DFT results

## BaSrCa₂Sn₂ (Pmn2₁)
LAK results
remark: doubtful: it includes the strain energy of another functional's geometry
energy of mixing ΔE_mix (reference states: BaCaSn and SrCaSn, both in space group Pnma): 4.396 meV per atom

## SrTiSi2O7 (Cmcm), Fe substituting for Si, 1 in 8
r2SCAN+rVV10 results
substitution energy E_sub: 6.4 eV

## La₃Co₂Ni₄ (C2/m)
PBEsol results
remark: without LO-TO splitting
maximum zone-center phonon frequency (no LO-TO splitting): 283 cm⁻¹

## Mn₂Pd₆Sn (P1̄), molybdenum atom occupying a manganese lattice site (MoMn), 1 in 8
PET-OMat-S (machine-learned potential) results
substitution energy E_sub: 0.6 eV

## (0001) Mg₄In₃ surface (P6₃/m), 7.9 Å film
PBEsol results
surface energy per unit area: 0.5 J m-2

## SrCaRhGa (R3m)
PBEsol results
average DOS within approximately ±0.2 eV of the Fermi level: 0.736 states/eV per atom
Hill shear modulus: 8.83 GPa
isotropic Young's modulus in the Voigt–Reuss–Hill (VRH) scheme: 24.05 GPa
C11: 66.48 GPa
C12: 46.67 GPa
C13: 14.17 GPa

## Sc₃InAl₂N₆ (Pm), calcium atom occupying a scandium lattice site (CaSc) (site 2 of 3), 1 in 12
r2SCAN results
a: 5.365 Å
b lattice parameter: 3.117 Å
c lattice constant: 7.659 Å
average distance from the dopant site to its 6 nearest neighbors: 2.354 Å
ΔV/V (per-atom volumes): 0.965 %

## (112̄0) Co₂AgAl₄ surface (R3m), 7.0 Å film
r2SCAN results
remark: doubtful: it includes the strain energy of another functional's geometry
surface energy per unit area: 1.4 J m-2

## HfVO₄, film, in (001) orientation,, about 10 Å thick ({110} on the underlying tetragonal axes), with Se for the outermost O
PBEsol results
⟨dNN⟩: 2.008 Å
vertical distance between the top and bottom atoms: 11.25 Å
dNN between a substituted site and the rest of the film: 2.669 Å

## (001) Mg₄YAg surface (Pmma), 7.6 Å film
PBEsol results
average DOS within approximately ±0.2 eV of the Fermi level: 0.943 states/eV per atom

## dinickel germanide (P6₃/mmc), ruthenium atom occupying a germanium lattice site (RuGe), 1 in 12
PBEsol results
a: 3.987 Å
c lattice constant: 4.995 Å
average distance from the dopant site to its 11 nearest neighbors: 2.519 Å
ΔV/V (per-atom volumes): 0.360 %

## Sn₄GeSi₃ (Amm2), neutral germanium-on-silicon antisite defect (GeSi) (next to 2 Si and 2 Sn), 32-atom cell
r2SCAN results
average outward breathing displacement of the defect's nearest neighbours: 0.039 Å
largest displacement of a host atom: 0.041 Å

## Ga₂Se₅ (C2/m), 2D sheet, 1 layer
rev-vdW-DF2 results
ionisation energy: 5.5 eV

## TiOsRuSi (F-43m)
optB86b-vdW results
remark: doubtful: it includes the strain energy of another functional's geometry
energy of mixing ΔE_mix (reference states: TiRu₂Si and TiOs₂Si, both in space group Fm3̄m): -2.912 meV per atom

## (010) Hf₂ZnSi surface (P2₁/m), 9.2 Å film
r2SCAN results
⟨dNN⟩: 2.572 Å
z_max − z_min of the slab's atomic positions: 7.777 Å
minimum distance between any two atoms: 2.396 Å

## CaGaAl₂, film, in (001) orientation,, about 11 Å thick (on the ordered crystal's own axes)
v2-sregTM results
remark: doubtful
average DOS within approximately ±0.2 eV of the Fermi level: 0.425 states/eV per atom